First-principles data

compound & system & theory & remark & lower limit of the base-10 logarithm of the rate of uptake on oxidised Cu relative to that on SiO2 at 150 °C & lower limit of the base-10 logarithm of the rate of uptake on oxidised Cu relative to that on SiO2 at 250 °C & upper limit of log10 of the uptake rate on oxidised Cu over that on SiO2 at 150 °C & upper limit of log10 of the uptake rate on oxidised Cu over that on SiO2 at 250 °C \\
\hline
model Cu native oxide (Cu2O(100), [μ-OH] = 5.6 nm⁻²) vs. a-SiO2 ([OH] = 4.1 nm⁻²) & initial uptake of tricarbonyl(trimethylenemethane)ruthenium after the inhibitor acetic acid (100 Pa; a layer with a one-molecule gap in each cell wherever it stays), p_precursor = 10 Pa & transition-state theory on r2SCAN+rVV10 (no better than guessing on published processes) & this method missed its lab check on sticking probabilities; first steps on ideal surfaces, not a film's selectivity; one patch of a glass that a learned potential made; the limits are for a further step that takes 1 s or no time; the reference surface relaxed to a lower form; the slab has a lower form; this approach missed its lab check on selectivity; uptake on oxidised Cu is rough & -7.1 & -5.9 & -3.3 & -0.5 \\